{"formula": "Ge1 O6 Ti2", "sg": "C2", "xc": "PBEsol", "remark": "doubtful", "electron effective mass m* [m_0]": 1.76}
{"formula": "L11 NiCu", "sg": "R-3m", "case": "-3.6% biaxial strain in the (0001) plane", "xc": "r2SCAN", "mean density of states in a window of roughly ±0.2 eV centred on EF [states/eV per atom]": 0.710, "avg. Fermi velocity vF [10⁵ m/s]": 4.214}